DFT results

Within r²SCAN on PBEsol geometries, randomly distributed Si vacancies in dicobalt silicide (Co₂Si) (Pnma) (6.2 per 100 lattice sites, i.e. 19% of the Si sublattice, ferromagnetic initialization) (remark: any ferromagnetism of this host is weak, and may not be real; not fully relaxed; this functional tends to overestimate metals' moments) is found to have a site-averaged absolute magnetic moment of 0.79 Bohr magnetons and a maximum magnitude of the on-site magnetic moment of 1.93 Bohr magnetons.
Within r²SCAN on PBEsol geometries, Os randomly substituted for Al in AlOs (Pm3̄m) (6.1 per 100 lattice sites, i.e. 12% of the Al sublattice, ferromagnetic initialization) (remark: some moments ended antiparallel, which may not be the lowest order; this functional tends to overestimate metals' moments; relaxed without spin) is found to have a site-averaged absolute magnetic moment of 0.06 Bohr magnetons and a maximum magnitude of the on-site magnetic moment of 1.41 Bohr magnetons.
Atomic site-swapping disorder in titanium monosilicide (TiSi) (Pnma) (long-range order parameter S = 0.50 (S = 1 fully ordered, S = 0 fully random), ferromagnetic starting moments) was studied in r²SCAN on PBEsol geometries (remark: the lattice partly rebuilt itself on relaxing; a cell changed shape, which a film might not allow; this functional tends to overestimate metals' moments; relaxed without spin), where its site-averaged absolute magnetic moment equals 0.02 Bohr magnetons and its maximum magnitude of the on-site magnetic moment equals 0.52 Bohr magnetons.
Randomly distributed Al vacancies in trinickel aluminide (Ni₃Al) (Pm3̄m) (12.0 per 100 lattice sites, i.e. 48% of the Al sublattice, ferromagnetic initialization) was studied in DFT-PBEsol (remark: any ferromagnetism of this host is weak, and may not be real; the lattice partly rebuilt itself on relaxing; a cell changed shape, which a film might not allow), where its site-averaged absolute magnetic moment equals 0.28 Bohr magnetons and its maximum magnitude of the on-site magnetic moment equals 0.70 Bohr magnetons.